{"formula": "CaSrGe(100)", "sg": "P4/nmm", "case": "slab thickness = 17.1 Å", "xc": "HSE06", "IP [eV]": 3.0}
{"formula": "MoSeTe", "sg": "Pnnm", "case": "isolated sheet, layer count 1", "xc": "r2SCAN+D3(BJ)", "IP [eV]": 5.2}
{"formula": "MgCa2AsSb(100)", "sg": "Cmc21", "case": "slab thickness = 6.6 Å", "xc": "HSE12s+SOC", "IP [eV]": 4.1}
{"formula": "LaAt3", "case": "Br at the At position (2-fold site) in a sheet, sublattice concentration 1/24", "xc": "HISS", "IP [eV]": 6.4}
{"formula": "LaAcS4", "case": "slab model of the (010) surface, ≈8-Å-thick layer, indices in the ordered crystal's lattice basis", "xc": "HISS", "IP [eV]": 5.2}
{"formula": "KCsSiH6(110)", "sg": "F-43m", "case": "slab thickness = 11.4 Å", "xc": "r2SCAN", "IP [eV]": 4.4}
{"formula": "BiInSe2(11-20)", "sg": "R3m", "case": "slab thickness = 6.3 Å", "xc": "HSEsol", "IP [eV]": 4.9}
{"formula": "Zn2Sn2GeO8", "sg": "C2/m", "case": "(100) surface, 5.2 Å film", "xc": "AM05", "IP [eV]": 6.9}